- Ta(110) (clean surface), surface Ta atom (bonded to 10 Ta, and to Cl of the adsorbate; level with the adsorbate-free surface's top heavy atom; one of 4 alike) beside reacted SiH2Cl2 (split into SiH (on Ta), H (on Ta) and 2 × Cl (on Ta)), adsorbed at an areal density of 0.81/nm²: r2SCAN ΔSCF on r2SCAN+rVV10 geometries (remark: its lab check passed, but had no case like this; other products may be lower) core-level Ta 4f7/2 binding energy (from the Fermi level, calibrated to one measured line) 22.03 eV, core-level Ta 4f7/2 binding-energy shift (relative to the substrate's own line) 0.47 eV, initial-state part of the Ta 4f7/2 shift (relative to the substrate's own line) 0.57 eV, final-state (screening) part of the Ta 4f7/2 shift (relative to the substrate's own line) -0.10 eV